Computed values

Cu2HgGeS3Se in Cm by GGA-PBEsol → mean atomic volume 20 Å³ per atom
Bi2Se2S in C2/m by HSE06+D3 → mean atomic volume 28 Å³ per atom